First-principles data

Compound; Case; Method; Intrinsic atomic orbital charge on W [e]; Intrinsic atomic orbital charge on the maltolate ligand [e]; Intrinsic atomic orbital charge on the hydroxide ligand [e]; Mean intrinsic atomic orbital charge per oxo ligand [e]; Intrinsic atomic orbital charge on the most positive H [e]
[WO₃(C₆H₅O₃)(OH)]²⁻(aq); "distorted octahedral, singlet, ligand bound by 1 carbonyl O and 1 phenolic O; ligand, in any protonation state: maltolate"; ωB97M-V/SMD//B3LYP-D4 with no outer waters; 1.98; -0.58; -0.63; -0.92; 0.368